First-principles data

GGA-PBEsol gives As substituting for Te (site 4 of 5) in Cd2Zn3Te5 (space group R3m) (1 in 20) a substitution energy E_sub of 1.21 eV.

AM05 gives AuY₂Mg (110) (space group No. 123) (5.2 Å thick film) a work function of 2.68 eV.

r2SCAN meta-GGA predicts that the point defect Bi_S (5-fold site) in AgLaBaS₃ (space group No. 63) (1 out of 18) has a total spin magnetic moment of the cell of 1 μB and a largest local magnetic moment (spin contribution) of 0.311 μB.

vdW-DF3-opt1 gives Te substituting for S in 2H-SnS2 (space group P-3m1) (1 in 18) (remark: doubtful: it includes the strain energy of another functional's geometry) a substitution energy E_sub of 0.89 eV.

DFT-LDA gives Ni₂Co₃Si₅ (space group No. 123) an electronic DOS in a window of about ±0.2 eV centered on the Fermi energy of 0.647 states/eV per atom.

DD-r2SCANH predicts that Ag₄Sr₂Te₃S (space group No. 38) has a computed VBM–CBM gap of 1.46 eV.

r2SCAN+rVV10 predicts that Ge₆Se₅S (space group No. 44) has a mean atomic volume of 23.5 Å3/atom.

r2SCAN+rVV10 predicts that a neutral Re antisite on the Se site (site 4 of 4) in Nb2WReSe8 (space group Pmm2) (supercell size: 24 atoms) (remark: doubtful) has an electronic DOS in a window of about ±0.4 eV centered on the Fermi energy of 0.299 states/eV per atom, a spin polarization near the Fermi level of 3.40 % and a total spin magnetic moment of the cell of 0.545 μB.

AM05 gives CaSrGe (101̄0) (space group No. 189) (20.8 Å thick film) a work function of 0.85 eV.

r2SCAN meta-GGA predicts that Rh₃Ir (111) (space group No. 221) (6.6 Å thick film) has an average distance from each atom to its closest neighbor of 2.639 Å, a film thickness t from the outermost nuclear positions of 4.294 Å and a closest atom–atom distance of 2.632 Å.

rev-vdW-DF2 predicts that W4Se5Te3 (space group Cm) has a formation energy from the elements of -0.35 eV/atom.

HSE06 hybrid DFT predicts that a (001)-cut slab of molybdenum (thickness ≈ 8 Å, W substituted for the outermost Mo) has a work function of 4.28 eV.